Simulation summary

4H-silicon carbide, B atom occupying a Si lattice site complexed with interstitial C (B_Si–C_i), 4H polytype, charge 0, spin 1/2, on the hexagonal site of Si, about Cs symmetry, nucleus: C with 4 Si at 1.87 to 1.89 Å, 4.29 Å from the atom with the most spin, mean of 2 alike by HSE06 hybrid DFT → isotropic ¹³C hyperfine coupling a 11.1 MHz, axial ¹³C hyperfine coupling b (A∥ = a + 2b) 1.21 MHz, net spin on the atom (in its Voronoi cell) 0.012 electrons, net s spin on the atom (in its PAW sphere) 0.002 electrons, net p spin on the atom (in its PAW sphere) 0.005 electrons